Computed values

r2SCAN run on Ge₂Ta₂O₈(SO₄) [Cc] finished: ⟨q_Bader⟩(Ge) = 2.58 e, ⟨q_Bader⟩(Ta) = 3.11 e, ⟨q_Bader⟩(S) = 4.15 e, ⟨q_Bader⟩(O) = -1.30 e
r2SCAN run on ScFe₄Zn [F4̄3m] finished: ⟨q_Bader⟩(Sc) = 1.51 e, ⟨q_Bader⟩(Fe) = -0.35 e, ⟨q_Bader⟩(Zn) = -0.12 e
r2SCAN run on ScZrN₂ [R3̄m] finished: ⟨q_Bader⟩(Sc) = 1.80 e, ⟨q_Bader⟩(Zr) = 2.08 e, ⟨q_Bader⟩(N) = -1.94 e
r2SCAN+rVV10 run on Bi₃PSe₃ [P2₁/m] finished: ⟨q_Bader⟩(Bi) = 1.04 e, ⟨q_Bader⟩(P) = -0.89 e, ⟨q_Bader⟩(Se) = -0.74 e
r2SCAN+rVV10 run on C14H9Fe2O7PS2 [P-1] finished: ⟨q_Bader⟩(Fe) = 0.79 e, ⟨q_Bader⟩(H) = 0.09 e, ⟨q_Bader⟩(C) = 0.25 e, ⟨q_Bader⟩(P) = 3.22 e, ⟨q_Bader⟩(O) = -1.23 e, ⟨q_Bader⟩(S) = -0.26 e
r2SCAN+rVV10 run on Rb2GeP2 [Ibam] finished: ⟨q_Bader⟩(Rb) = 0.77 e, ⟨q_Bader⟩(Ge) = 0.66 e, ⟨q_Bader⟩(P) = -1.10 e
r2SCAN+rVV10 run on Zn₄MnTe₄Se [I4̄] finished: ⟨q_Bader⟩(Zn) = 0.66 e, ⟨q_Bader⟩(Mn) = 0.96 e, ⟨q_Bader⟩(Te) = -0.69 e, ⟨q_Bader⟩(Se) = -0.82 e
r2SCAN run on Hf₂V₃Mn [R3̄m] finished: ⟨q_Bader⟩(Hf) = 1.02 e, ⟨q_Bader⟩(V) = -0.25 e, ⟨q_Bader⟩(Mn) = -1.29 e
r2SCAN run on UV₂Al₂₀ [Fd3̄m] finished: ⟨q_Bader⟩(U) = 0.91 e, ⟨q_Bader⟩(V) = -0.46 e, ⟨q_Bader⟩(Al) = 0.00 e
r2SCAN+rVV10 run on C10H11BrN4 [P-1] finished: ⟨q_Bader⟩(C) = 0.22 e, ⟨q_Bader⟩(H) = 0.08 e, ⟨q_Bader⟩(N) = -0.73 e, ⟨q_Bader⟩(Br) = -0.21 e
r2SCAN+rVV10 run on aluminum oxide chloride [Pmmn] finished: ⟨q_Bader⟩(Al) = 2.56 e, ⟨q_Bader⟩(O) = -1.73 e, ⟨q_Bader⟩(Cl) = -0.83 e
r2SCAN run on Li₃La₂AlSn₄ [P4̄m2] finished: ⟨q_Bader⟩(Li) = 0.84 e, ⟨q_Bader⟩(La) = 1.44 e, ⟨q_Bader⟩(Al) = 0.97 e, ⟨q_Bader⟩(Sn) = -1.59 e
r2SCAN run on Ca₆N₃Br₂Cl [P3̄m1] finished: ⟨q_Bader⟩(Ca) = 1.44 e, ⟨q_Bader⟩(N) = -2.03 e, ⟨q_Bader⟩(Br) = -0.85 e, ⟨q_Bader⟩(Cl) = -0.87 e
r2SCAN+rVV10 run on Cs₂NaCaBr₅ [Cmc2₁] finished: ⟨q_Bader⟩(Cs) = 0.83 e, ⟨q_Bader⟩(Na) = 0.87 e, ⟨q_Bader⟩(Ca) = 1.58 e, ⟨q_Bader⟩(Br) = -0.82 e
r2SCAN run on CaPd6Sn [P-6m2] finished: ⟨q_Bader⟩(Ca) = 1.32 e, ⟨q_Bader⟩(Pd) = -0.35 e, ⟨q_Bader⟩(Sn) = 0.80 e
r2SCAN run on Ti₃Zn₂ [I4/mmm] finished: ⟨q_Bader⟩(Ti) = 0.77 e, ⟨q_Bader⟩(Zn) = -1.03 e